Crystal, Symmetry, Case, Method, Surface energy [J/m²]
ZrCaN2, "R-3m, No. 166", (10-14) surface plane, DFT-LDA, 1.20
Cu2YGe2, "I4/mmm, No. 139", (112) surface plane, r2SCAN meta-GGA, 1.28